[PET-OMat, anharmonic (SCPH), static frequency at 300 K, on a structure that the potential relaxed and DFT didn't] BeNi7Sn8(BO3)16 (R-3), temperature: 300: static SCPH frequency of the lowest zone-center optical mode at 300 K using an MLIP = -121 cm-1
[PET-OMAD, anharmonic (SCPH), static frequency at 300 K, on a structure that the potential relaxed and DFT didn't] ordered CuIn0.5Al0.5Te1.875S0.125 (P1), temperature: 300: static SCPH frequency of the lowest zone-center optical mode at 300 K using an MLIP = 38 cm-1
[PET-OMAD, anharmonic (SCPH), static frequency at 300 K, on a structure that the potential relaxed and DFT didn't] beta-quartz silicon dioxide, temperature: 300: static SCPH frequency of the lowest zone-center optical mode at 300 K using an MLIP = -47 cm-1
[PET-MAD, anharmonic (SCPH), static frequency at 300 K, on a structure that the potential relaxed and DFT didn't] cadmium(II) selenide (Fm-3m), temperature: 300: static SCPH frequency of the lowest zone-center optical mode at 300 K using an MLIP = 83 cm-1